[transition-state theory on optB88-vdW//r2SCAN+rVV10 (no better than guessing on published processes)] clean Ru(0001) surface versus an a-SiO2 surface with 4.1 OH groups per nm², initial uptake of (ethylcyclopentadienyl)(pyrrolyl)ruthenium after the inhibitor aniline (100 Pa; a full layer wherever it stays), P_prec = 10 Pa (remark: r2SCAN+rVV10 missed its lab check on sticking probabilities; first steps on ideal surfaces, not a film's selectivity; one patch of a glass that a learned potential made; the slab has a lower form; this approach missed its lab check on selectivity; uptake on Ru(0001) may be too high; uptake on SiO2 is rough): log10 of the uptake rate on Ru(0001) over that on SiO2 (150 °C) = 0.0, log10 of the uptake rate on Ru(0001) over that on SiO2 (350 °C) = 2.1